Calculated properties

compound & system & functional & remark & energy change from the stoichiometric interface (relative to O2 and N2 at 0 K, uncorrected) [eV per O replaced] \\
\hline
a shorted capacitor of polar (Pca21) HfO2 (111) between Ru(0001) electrodes & 6 cation planes thick, hcp Ru strained to fit the film, abrupt single-domain model, polarization counted from cubic fluorite, with 1/2 O removed and 1/2 N added for each outermost cation at its top interface, polarized away from the top interface & LDA on r2SCAN+rVV10 geometries & not checked against measurements; includes any change in the interface's reconstruction & 2.15 \\